DFT results

With r²SCAN, we obtain for the (110) surface of FrPbSb in C2/m (slab thickness = 8.6 Å) an electron affinity (EA) of 3.02 eV. Calculations on a sheet of In2Ga6Se7S in Cm (2 layers) with HISS (remark: doubtful) yield an electron affinity (EA) of 3.61 eV. With mBEEF, we obtain for the (101) surface of La$_2$PdO$_2$ in I4/mmm (slab thickness = 11.3 Å) an electron affinity (EA) of 2.04 eV. Calculations on the (11-20) surface of PbCdSTe in R3m (slab thickness = 8.4 Å) with HSE06@PBE yield an electron affinity (EA) of 3.51 eV. Calculations on the (100) surface of Cd$_5$Se$_2$Te$_3$ in Imm2 (slab thickness = 6.7 Å) with PBEsol+D3(BJ) yield an electron affinity (EA) of 3.84 eV. Calculations on a 2D slab of WMo$_2$Se$_6$ with AM05 yield an electron affinity (EA) of 3.78 eV. Calculations on a 2D slab of HfPt$_2$S$_3$Se$_3$ in Cm (number of layers: 1) with r²SCAN+rVV10 (remark: doubtful) yield an electron affinity (EA) of 4.88 eV. Calculations on the (100) surface of SrVCoP$_2$ in I-4m2 (slab thickness = 3.8 Å) with HSE (remark: doubtful) yield an electron affinity (EA) of 3.52 eV. With r²SCAN, we obtain for the (100) surface of BeZn$_2$Te$_3$ in Imm2 (slab thickness = 4.2 Å) an electron affinity (EA) of 2.83 eV. With DFT-LDA, we obtain for the (11-20) surface of Ge$_9$C in R3m (slab thickness = 3.9 Å) an electron affinity (EA) of 4.26 eV. Calculations on the (110) surface of Sc$_2$Zr$_2$O$_7$ in C2/m (slab thickness = 15.8 Å) with mTASK yield an electron affinity (EA) of 1.35 eV. Calculations on the (100) surface of Y$_2$Sc$_2$AlN$_5$ in C2/m (slab thickness = 18.8 Å) with HSE yield an electron affinity (EA) of 2.56 eV. With HSE, we obtain for a 2D slab of InNbO$_3$ in R-3 (4-layer) an electron affinity (EA) of 3.09 eV. Calculations on the (110) surface of Cs$_2$Zn$_2$STe$_2$ in C2/m (slab thickness = 8.2 Å) with r²SCAN yield an electron affinity (EA) of 1.31 eV. With HSE, we obtain for the (010) surface of Ga$_2$PSb in Cm (slab thickness = 10.2 Å) an electron affinity (EA) of 3.96 eV. Calculations on the (010) surface of laurionite-type HPbOI (slab thickness = 10.4 Å) with r²SCAN+rVV10 yield an electron affinity (EA) of 2.39 eV.